* silicon disulfide [Pna2_1], (001) biaxial strain, ε∥ = +1.5%, ε⊥ = 0: SCAN+rVV10 computed band gap 3.5 eV
* CsK3S2 [P-4m2]: HSE06 hybrid DFT formation energy -1.1 eV/atom
* Hf2ZrS2Se4 [C2/m], (001) biaxial strain, ε = -3%: HSE06+D3(BJ) mean atomic volume 22 Å³ per atom
* ZrMnCoGe [F-43m]: B3PW91 computed band gap 1.5 eV
* HfInSn [Cmcm]: vdW-DF-C09 (remark: doubtful: it includes the strain energy of another functional's geometry) formation energy -0.2 eV/atom
* 3R-WS2 [R3m], +2.4% uniaxial strain along [1-100]: rev-vdW-DF2 E(ε) − E(0) 6.689 meV atom⁻¹, uniaxial stress σ (positive in tension) 5.105 GPa
* silver dicyanamide [Pnma], (001) biaxial strain, ε = +1%: B1WC computed smallest direct gap 5.060 eV
* Mg2LaCu2 [I4/mmm]: HSE06 hybrid DFT density of electronic states g(E) within roughly 0.2 eV on either side of the Fermi level 0.591 states/eV per atom
* AlLa2 [C2/c]: SevenNet-l3i5 (machine-learned potential) (remark: doubtful: it relaxed to a cell whose proportions differ from the given one's by over 8%) formation energy -0.3 eV/atom
* HfTi2SiC4 [P3m1]: DFT (PBEsol) Debye temperature from elastic wave velocities 450.6 K
* Li2AgSn [F-43m]: HSE06 hybrid DFT formation energy -0.4 eV/atom
* Cs2Li3At5 [C2/m], +3.6% biaxial strain in the (100) plane: PET-MAD-S 1.6 (machine-learned potential) mean atomic volume 46 Å³ per atom
* Hf2Sn [I4/mcm]: r2SCAN meta-GGA phonon-limited basal-plane resistivity at 300 K 53.75 micro-ohm cm, phonon-limited resistivity along the c axis at 300 K 26.55 micro-ohm cm, electron-phonon coupling constant λ 0.518, electronic MFP λe (T = 300 K) 7.419 nm
* Mo6B3C [Amm2], (001) biaxial strain, ε∥ = -1.5%, ε⊥ = 0: DFT (PBEsol) density of electronic states g(E) within roughly 0.2 eV on either side of the Fermi level 0.476 states/eV per atom, E(ε) − E(0) 11.97 meV atom⁻¹, mean in-plane stress σ∥ (positive = tensile) -12.03 GPa
* SrMgGa2 [Fm-3m]: r2SCAN meta-GGA formation energy -0.3 eV/atom
* SrZn2P [I-4m2]: DFT (PBEsol) bulk modulus 58 GPa